Formula	Space group	Case	Theory	Remark	Result
extra Li atom in amorphous SiOₓ with x = 1.75	-	EF = (E_VBM + E_CBM)/2	r²SCAN+rVV10 on r²SCAN geometries	not checked against measurements; the glass is a bond-switching model	most stable charge state 1 e
amorphous InZnO_x (In/Zn = 5/1)	-	O atom (bonded to 4 In; 2.63 Å from the defect) at interstitial H (charge -1; as H on metal; nearest metals In at 1.9 Å, In at 2.0 Å, In at 2.7 Å, In at 2.9 Å and In at 3.4 Å)	DFT (r2SCAN)	not checked against measurements; a learned potential made the glass; usually not the lowest form at this charge; includes a lasting rearrangement of the glass; without the cell's charged background, about 0.2 eV higher per unit of positive charge; with the core hole its sign may differ	initial-state O 1s binding-energy shift (relative to its element's mean in the defect-free film) 0.58 eV; initial-state O 1s binding-energy shift (relative to the same atom without the defect) -0.06 eV
OH-terminated m-HfO₂(-111) (terminal OH: 2.3 nm⁻², bridging OH: 2.3 nm⁻²)	-	C atom (bonded to 3 H and C; one of 3 alike) of intact adsorbed GaEt3, 0.76 nm⁻² coverage	r²SCAN+rVV10	-	shortest bond length C-H 1.09 Å; longest bond length C-H 1.10 Å; bond length C-C 1.53 Å; height above the adsorbate-free surface's top heavy atom 1.9 Å
amorphous Si₃N₄ with 4.3×10¹⁴ cm⁻² NH₂ and 4.3×10¹⁴ cm⁻² NH	-	MoCl5 adsorbed on a full inhibitor layer of benzoic acid (bound by PhCOOH + NH2* → C7H5O2* + NH3; 4.3 per nm²), 1.16 nm² supercell	r²SCAN+rVV10	one patch of a glass that a learned potential made; the slab has a lower form	shortest distance from the molecule's Cl to an inhibitor's H 2.84 Å; height of the precursor's Mo above the undisturbed layer's top heavy atom 2.0 Å; net Bader charge of the adsorbed molecule -0.27 e
elementary step RhCl* → Rh* + Cl* on Rh(211) in the presence of 23.4 preadsorbed Si* per nm²	-	surface cell area 1.07 nm²	rev-vdW-DF2	this method missed its lab check on clean surfaces' barriers; the layer has a lower arrangement that the search missed; the surface itself rearranges; the layer rearranges into a lower form than its reference; only an estimate, as no saddle converged; a reactant or product has no intact minimum; the top lies below the separated reactants or products	energy of the transition state less that on the clean surface, both relative to the gas -2.02 eV
amorphous InGaZnO₄ bearing 6.9 OH per nm², with adsorbed CF₄	-	undissociated, 0.86 molecules/nm²	r²SCAN+rVV10	one small patch, and a learned potential made the glass; the surface is metastable, as it has a lower form	net Bader charge on the adsorbate -0.03 e; vacuum level shift on adsorption -0.04 eV
CN* on Co/Si-terminated CoSi₂(110)	-	-	optB88-vdW//rev-vdW-DF2	the same calculation in rev-vdW-DF2 missed its lab check	formation energy (against CH4(g), NH3(g) and H2(g)) 2.32 eV
the reaction AlBr2I* → AlBr2* + I* on Al/Sc-terminated Al3Sc(111)	-	-	optB88-vdW//rev-vdW-DF2	this method puts whole depositions too far uphill	reaction energy (each species adsorbed separately) -0.13 eV
a-In–Ga–Zn–O with cation ratio In:Ga:Zn = 3:2:1	-	In atom (neighbours O at 2.14, 2.16, 2.16, 2.18 and 2.24 Å; nearest metal Ga at 3.12 Å; 2.05 Å from the defect) at an O vacancy (charge +2; the missing O was bonded to 2 In and 1 Ga; nearest metals In at 2.0 Å, In at 2.4 Å, Ga at 2.6 Å, Ga at 3.0 Å and Ga at 3.4 Å)	HSE06 ΔSCF on r²SCAN geometries	not checked against measurements; a learned potential made the glass; without the cell's charged background, about 0.2 eV higher per unit of positive charge	core-level In 3d binding-energy shift (relative to its element's mean in the defect-free film) 0.43 eV
second intermediate in the aqueous cleavage of the Si-O bond of Si(OH)2-O in the ring Si(OH)2O(SiH2O)3 (a cluster model of SiO2) by water (helped by H3PO4)	-	3 further explicit waters, etchant at 1 mol/L, associative path; at this point: adduct	ωB97M-V/SMD//B3LYP-D4	-	Si-O Wiberg bond order (bond to the leaving group) 0.32; intrinsic atomic orbital charge on the central Si 1.88 e; intrinsic atomic orbital charge on the leaving O -0.85 e
clean W(110)	-	reaction nPrCOOH → C4H7O2* + H* (by C-H scission; nPrCOOH = butanoic acid), 1.13 nm² supercell	RPBE//r²SCAN+rVV10	r2SCAN+rVV10 missed its lab check on barriers	transition-state energy (relative to the separated reactants) 0.10 eV
the gas-phase dissociative electron attachment e⁻ + MnMe2 → MnMe⁻ + CH3	-	-	ωB97M-V//ωB97X-D3(BJ)	not checked against measurements	thermochemical threshold energy at 0 K 1.84 eV
2H-MoS₂	P6₃/mmc	substitutional yttrium impurity at the molybdenum site (Y_Mo), chemical potentials referenced to the elemental phases	rev-vdW-DF2 with HSE06 band edges	not checked against measurements	formation energy with Fermi level in mid gap 0.23 eV; most stable charge with Fermi level in mid gap -1 e
Si(111):H (1 H per top Si)	-	etch step (*Si)SiH2Cl + HF(g) + H2O(g) → *SiH + H2O(g) + SiH2ClF(g) (HF breaking the last Si-Si back bond, with H2O as the proton's relay), 1.15 nm² surface cell	r²SCAN+rVV10	not checked against measurements	co-adsorption energy of both molecules before reaction (negative if bound) -0.73 eV; reaction energy (from the separated reactants to the separated products) -1.10 eV; reaction energy (from the separated reactants to the adsorbed products, before desorption) -1.51 eV; desorption energy of both gaseous products 0.41 eV
α-cristobalite SiO2(101) with 4.9 single silanols per nm²	-	reaction O-Mg(C5H5)* + H2O → O-Mg(OH)* + CpH (co-reactant's ligand exchange; following O-H* + MgCp2 → O-Mg(C5H5)* + CpH; the grafted Mg is bonded to one O and one OH of the surface), 1.63 nm² cell	r²SCAN+rVV10	this method missed its lab check on barriers	activation barrier (from the adsorbed state) 0.69 eV; transition-state energy (relative to the separated reactants) -0.37 eV; reverse barrier (from the adsorbed products) 0.41 eV; overall barrier (largest rise from any state to a later one, desorption included) 0.98 eV
(110)-cut slab of alpha-PbO₂-type SnO₂ (Pbcn) with 3 cationic layers and vacuum on both sides	-	bare slab, Miller indices for a 4.7 × 5.7 × 5.2 Å cell	one-shot HSE06 on r²SCAN+rVV10 orbitals and geometries	not checked against measurements; the k-mesh can miss a band edge	ionisation energy (mean of both faces) 8.34 eV
clean TiN(100)	-	reaction RuO4 → RuO3* + O* at a full inhibitor layer of trimethoxy(propyl)silane (bound by Si(nPr)(OMe)3 → SiC5H13O2* + CH3O*; 1.7 per nm²), 1.78 nm² supercell	r²SCAN+rVV10	an unconfirmed saddle; other bonds change too	Bader charge of the reacting Ti atom at the transition state 1.89 e; Bader charge of the reacting Ru atom at the transition state 0.81 e; Bader charge of the reacting O atom at the transition state -1.55 e
La₄C₂Br₅	Immm	relaxed using the r2SCAN functional, a the shortest axis and c the longest	r²SCAN + Boltzmann transport with a constant mean free path	this method missed its lab check; without dispersion, so weakly bound layers or chains may lie too far apart; may not be converged; so anisotropic that a polycrystal's value can lie far from the mean; numerically unsure, as it hardly conducts in one direction	apparent carrier density from the size of the mean Hall coefficient at 295 K 0.554 ×10²² cm⁻³
amorphous GaZnO_x (Ga/Zn = 1/5)	-	Zn atom (neighbours O at 1.91 and 1.91 Å; nearest metal Zn at 2.61 Å; 2.23 Å from the defect) with the most spin in its sphere at an O vacancy holding one H (charge 0; as H on metal; the missing O was bonded to 4 Zn; nearest metals Zn at 1.7 Å, Zn at 2.1 Å, Zn at 2.2 Å, Zn at 2.7 Å and Ga at 3.2 Å)	HSE06 on r²SCAN geometries	not checked against measurements; a learned potential made the glass; it may ionize in a larger cell; the isotropic part lacks core polarization; this form is never the stable one in HSE06	isotropic ⁶⁷Zn hyperfine coupling 561 MHz; principal ⁶⁷Zn hyperfine value (smallest in size) 551 MHz; principal ⁶⁷Zn hyperfine value (middle in size) 554 MHz; principal ⁶⁷Zn hyperfine value (largest in size) 578 MHz
H₃O⁺-promoted acid hydrolysis of the Si–N bond at the Si(NH₂)₂-NH unit of the silicon nitride model ring Si(NH₂)₂NH(SiH₂NH)₂ in water	-	3 additional explicit water molecules, 1 M etchant, associative pathway, not the lowest path found	PBE0-D3(BJ)/SMD//B3LYP-D4	this method missed its lab check; ωB97M-V's Si-N barriers are far below those from measured etch rates	Gibbs energy barrier at 25 °C (largest rise from the reactants or any minimum reached first) 36.0 kJ/mol
the 180° domain wall on (21-30) in wurtzite ZnO	-	an IDB* with a kink every 2½ cells, whose step moves those kinks, at -1% biaxial strain across the polar axis	r²SCAN+rVV10	not checked against measurements; small changes of the gap are unreliable	calculated band gap (of a single domain, on the supercell's k-mesh) 1.20 eV; calculated band gap (with the walls, on the supercell's k-mesh) 1.20 eV; valence band edge relative to a single domain's 0.03 eV; conduction band edge relative to a single domain's 0.03 eV
the gas-phase reaction Mg(SiH3)2 → Mg(SiH3) + SiH3	-	-	a collision-limit estimate on ωB97M-V//PBE0-D3(BJ)	not checked against measurements	log10 of an upper bound on the high-pressure rate constant in s⁻¹ (200 °C) -10.3; log10 of an upper bound on the high-pressure rate constant in s⁻¹ (300 °C) -5.4; log10 of an upper bound on the high-pressure rate constant in s⁻¹ (400 °C) -2.1
Ni/Si-terminated NiSi(010) with one Ni atom 0.1 Å below the surface replaced by Cu	-	lattice parameters b < a < c	BEEF-vdW on rescaled rev-vdW-DF2 geometries	the same calculation in rev-vdW-DF2 missed its lab check on pure metals	substitution energy (Cu taken from solid Cu, Ni returned to ferromagnetic solid Ni) 0.60 eV; segregation energy (from the like site 5.0 Å deep, negative if this site is favored) -0.69 eV
wurtzite GaN	P63mc	Zn migration by the interstitial mechanism, path: the lowest for long-range travel within one plane, charge +2	hybrid DFT (HSE06)	a rival form or path lies close; not checked against measurements	lowest principal value of the saddle's elastic dipole less the ground state's orientation average (positive if it expands the crystal) 0.0 eV; middle principal value of the saddle's elastic dipole less the ground state's orientation average (positive if it expands the crystal) 5.0 eV; highest principal value of the saddle's elastic dipole less the ground state's orientation average (positive if it expands the crystal) 11.0 eV